DFT results

The removal of one surface atom as SiCl4(g) on initially bare NiSi(010), in the setting Pnma, whose b is the shortest axis, after adsorbing 7.1 Cl per nm² (1.13 nm² cell) was studied in r²SCAN+rVV10 (remark: not checked against measurements; a rebuilt layer, which a real surface needn't reach; an upper bound; the starting surface has a lower form), where its removal energy at the easiest site found, with any ligands taken from the surface equals 2.80 eV.
Within RPBE//r²SCAN+rVV10, the removal of one surface atom as Ti(g) on initially bare TiN(100), after adsorbing 5.6 O per nm² (0.71 nm² cell) (remark: not checked against measurements; a rebuilt layer, which a real surface needn't reach; an upper bound) is found to have a removal energy at the easiest site found, with any ligands taken from the surface of 10.72 eV.
Within RPBE//r²SCAN+rVV10, the removal of one surface atom as SiH4(g) on H-terminated Si(110) (one H per top Si atom) with 4.8 H per nm² additionally adsorbed (1.25 nm² cell) (remark: not checked against measurements; a rebuilt layer, which a real surface needn't reach; an upper bound) is found to have a removal energy at the easiest site found, with any ligands taken from the surface of 0.15 eV.
Within r²SCAN+rVV10, the removal of one surface atom as GaF3(g) on initially bare amorphous InGaZnO4, after adsorbing 7.7 HF per nm² (1.16 nm² cell) (remark: not checked against measurements; a rebuilt layer, which a real surface needn't reach; an upper bound; one patch of a glass that a learned potential made) is found to have a removal energy at the easiest site found, with any ligands taken from the surface of 4.16 eV.
The removal of one surface atom as PtH(g) on initially clean Pt(111) after adsorption of 11.2 H atoms per nm² (0.80 nm² cell) was studied in rev-vdW-DF2//r²SCAN+rVV10 (remark: not checked against measurements; an upper bound), where its removal energy at the easiest site found, with any ligands taken from the surface equals 5.27 eV.
Within r²SCAN+rVV10, the removal of one surface atom as CuI(g) on initially clean Cu(110) after adsorption of 1.4 I atoms per nm² (0.72 nm² cell) (remark: not checked against measurements; an upper bound) is found to have a removal energy at the easiest site found, with any ligands taken from the surface of 4.61 eV.
Within r²SCAN+rVV10, the removal of one surface atom as HfBr4(g) on amorphous HfO2 after Br-for-OH substitution at 6.7 nm⁻², from an initial OH coverage of 6.7 nm⁻² (1.20 nm² cell) (remark: not checked against measurements; a rebuilt layer, which a real surface needn't reach; an upper bound; one patch of a glass that a learned potential made) is found to have a removal energy at the easiest site found, with any ligands taken from the surface of 3.96 eV.
Within r²SCAN+rVV10, the removal of one surface atom as AlO(g) on NiAl(110) + 26.0 O/nm² (adsorbed on the bare surface) (0.92 nm² cell) (remark: not checked against measurements; a rebuilt layer, which a real surface needn't reach; an upper bound) is found to have a removal energy at the easiest site found, with any ligands taken from the surface of 9.80 eV.
The removal of one surface atom as AlF3(g) on initially bare amorphous Al2O3, after replacing 7.2 O per nm² by 2 F each (1.11 nm² cell) was studied in RPBE//r²SCAN+rVV10 (remark: not checked against measurements; a rebuilt layer, which a real surface needn't reach; an upper bound; one patch of a glass that a learned potential made; the slab may be too thin), where its removal energy at the easiest site found, with any ligands taken from the surface equals 3.49 eV.
Within rev-vdW-DF2//r²SCAN+rVV10, the removal of one surface atom as Ta(g) on initially bare cubic TaN(100), after replacing 10.4 N per nm² by O (0.77 nm² cell) (remark: not checked against measurements; a rebuilt layer, which a real surface needn't reach; an upper bound; the starting surface has a lower form) is found to have a removal energy at the easiest site found, with any ligands taken from the surface of 11.23 eV.
The removal of one surface atom as C(g) on bare diamond(100), with symmetric dimers (2×1) (1.01 nm² cell) was studied in r²SCAN+rVV10 (remark: not checked against measurements; an upper bound; its electronic state is in doubt; r2SCAN+rVV10's magnetism here may be an artefact), where its removal energy at the easiest site found, with any ligands taken from the surface equals 9.87 eV.
Within RPBE//r²SCAN+rVV10, the removal of one surface atom as H2O(g) on rearranged amorphous SiO2 with free OH groups after adsorption of 0.7 HCl/nm² (1.45 nm² cell) (remark: not checked against measurements; a rebuilt layer, which a real surface needn't reach; an upper bound; one patch of a glass that a learned potential made) is found to have a removal energy at the easiest site found, with any ligands taken from the surface of 3.78 eV.
The removal of one surface atom as AlCl3(g) on initially clean Al(100) after adsorption of 3.1 Cl atoms per nm² (1.27 nm² cell) was studied in r²SCAN+rVV10 (remark: not checked against measurements; a rebuilt layer, which a real surface needn't reach; an upper bound), where its removal energy at the easiest site found, with any ligands taken from the surface equals 1.66 eV.
The removal of one surface atom as Rh(g) on initially clean Rh(100) after adsorption of 10.5 O atoms per nm² (1.15 nm² cell) was studied in rev-vdW-DF2//r²SCAN+rVV10 (remark: not checked against measurements; a rebuilt layer, which a real surface needn't reach; an upper bound; r2SCAN+rVV10's magnetism here may be an artefact), where its removal energy at the easiest site found, with any ligands taken from the surface equals 7.47 eV.
The removal of one surface atom as GeH(g) on H adsorbed on clean Ge(100)-p(2×2) with tilted dimers, 4.7 atoms/nm² (1.28 nm² cell) was studied in rev-vdW-DF2//r²SCAN+rVV10 (remark: not checked against measurements; an upper bound), where its removal energy at the easiest site found, with any ligands taken from the surface equals 5.04 eV.
Within HSE06//r²SCAN+rVV10, the removal of one surface atom as GaF3(g) on initially adsorbate-free β-Ga2O3(010) surface in a rearranged configuration, with O atoms replaced at an areal density of 2.9 nm⁻², each by 2 F (1.37 nm² cell) (remark: not checked against measurements; a rebuilt layer, which a real surface needn't reach; an upper bound) is found to have a removal energy at the easiest site found, with any ligands taken from the surface of 5.70 eV.
The removal of one surface atom as PF3(g) on clean (110) surface of InP following HF adsorption to a coverage of 4.1 molecules/nm² (1.47 nm² cell) was studied in r²SCAN+rVV10 (remark: not checked against measurements; a rebuilt layer, which a real surface needn't reach; an upper bound), where its removal energy at the easiest site found, with any ligands taken from the surface equals 2.82 eV.
The removal of one surface atom as ZnF2(g) on fluorinated wurtzite ZnO(0001) surface with 5.6 bridging F atoms per nm², following uptake of 7.4 HF molecules per nm² (1.08 nm² cell) was studied in r²SCAN+rVV10 (remark: not checked against measurements; a rebuilt layer, which a real surface needn't reach; an upper bound; the polar slab has an unscreened field), where its removal energy at the easiest site found, with any ligands taken from the surface equals 3.74 eV.
The removal of one surface atom as TiCl4(g) on rearranged form of bare C54-TiSi2(001), after adsorbing 15.3 Cl per nm² (1.57 nm² cell) was studied in rev-vdW-DF2//r²SCAN+rVV10 (remark: not checked against measurements; a rebuilt layer, which a real surface needn't reach; an upper bound), where its removal energy at the easiest site found, with any ligands taken from the surface equals 0.49 eV.
Within HSE06//r²SCAN+rVV10, the removal of one surface atom as ZrF4(g) on hydroxylated monoclinic ZrO2(-111) surface bearing 4.5 bridging OH/nm², after 3.0 OH/nm² were substituted by F (1.33 nm² cell) (remark: not checked against measurements; an upper bound) is found to have a removal energy at the easiest site found, with any ligands taken from the surface of 5.26 eV.
The removal of one surface atom as H2O(g) on fluorinated rutile SnO2(110), with 4.7 terminal F and 4.7 bridging F per nm², after adsorbing 4.7 HF per nm² (1.29 nm² cell) was studied in RPBE//r²SCAN+rVV10 (remark: not checked against measurements; a rebuilt layer, which a real surface needn't reach; an upper bound; sensitive to the slab's thickness), where its removal energy at the easiest site found, with any ligands taken from the surface equals 0.54 eV.
The removal of one surface atom as GaCl(g) on GaAs(110) + 4.4 Cl/nm² (adsorbed on the bare surface) (1.35 nm² cell) was studied in RPBE//r²SCAN+rVV10 (remark: not checked against measurements; a rebuilt layer, which a real surface needn't reach; an upper bound), where its removal energy at the easiest site found, with any ligands taken from the surface equals 1.92 eV.
Within RPBE//r²SCAN+rVV10, the removal of one surface atom as InF3(g) on fluorinated bixbyite In2O3(111) with 3.4 bridging F per nm², after 1.7 O per nm² were each swapped for 2 F (1.78 nm² cell) (remark: not checked against measurements; an upper bound) is found to have a removal energy at the easiest site found, with any ligands taken from the surface of 3.04 eV.
The removal of one surface atom as RuF3(g) on Ru(0001), with a quarter layer of O in hcp hollows (2×2), after adsorbing 23.8 F per nm² (1.01 nm² cell) was studied in r²SCAN+rVV10 (remark: not checked against measurements; a rebuilt layer, which a real surface needn't reach; an upper bound), where its removal energy at the easiest site found, with any ligands taken from the surface equals 3.94 eV.
Within rev-vdW-DF2//r²SCAN+rVV10, the removal of one surface atom as SiCl(g) on Si0.5Ge0.5(100) with 1.6 O atoms per nm² adsorbed onto its 2×1 phase of doubly Cl-occupied dimers (one Cl on each atom) (1.23 nm² cell) (remark: not checked against measurements; a rebuilt layer, which a real surface needn't reach; an upper bound; one random arrangement of the alloy) is found to have a removal energy at the easiest site found, with any ligands taken from the surface of 6.59 eV.
The removal of one surface atom as AlCl3(g) on AlN(0001), with NH2 on three in four of the top Al atoms and NH3 on the rest, after replacing 6.0 NH2 per nm² by Cl (1.00 nm² cell) was studied in r²SCAN+rVV10 (remark: not checked against measurements; a rebuilt layer, which a real surface needn't reach; an upper bound; the polar slab has an unscreened field), where its removal energy at the easiest site found, with any ligands taken from the surface equals 5.28 eV.
The removal of one surface atom as AuBr3(g) on initially clean Au(100) after adsorption of 8.9 Br atoms per nm² (1.34 nm² cell) was studied in r²SCAN+rVV10 (remark: not checked against measurements; a rebuilt layer, which a real surface needn't reach; an upper bound), where its removal energy at the easiest site found, with any ligands taken from the surface equals 2.40 eV.
Within rev-vdW-DF2//r²SCAN+rVV10, the removal of one surface atom as MoF6(g) on initially bare Mo(100), after adsorbing 20.2 F per nm² (0.79 nm² cell) (remark: not checked against measurements; a rebuilt layer, which a real surface needn't reach; an upper bound; r2SCAN+rVV10's magnetism here may be an artefact) is found to have a removal energy at the easiest site found, with any ligands taken from the surface of 1.57 eV.
Within RPBE//r²SCAN+rVV10, the removal of one surface atom as GaCl3(g) on initially bare GaN(10-10) after substitution of 2.0 N per nm², each by 3 Cl (0.99 nm² cell) (remark: not checked against measurements; an upper bound) is found to have a removal energy at the easiest site found, with any ligands taken from the surface of 3.08 eV.
The removal of one surface atom as RuO4(g) on RuAl(110) + 23.9 O/nm² (adsorbed on the bare surface) (1.00 nm² cell) was studied in rev-vdW-DF2//r²SCAN+rVV10 (remark: not checked against measurements; a rebuilt layer, which a real surface needn't reach; an upper bound; r2SCAN+rVV10's magnetism here may be an artefact), where its removal energy at the easiest site found, with any ligands taken from the surface equals 12.48 eV.